Simulation summary

ordered Ga<sub>0.5</sub>Al<sub>0.5</sub>P, thin film exposing the (11-20) face, t<sub>film</sub> ≈ 8 Å, surface ∥ parent {110}_cubic, outermost P → Sb by HSE06@PBE → valence band maximum below the vacuum level 4.50 eV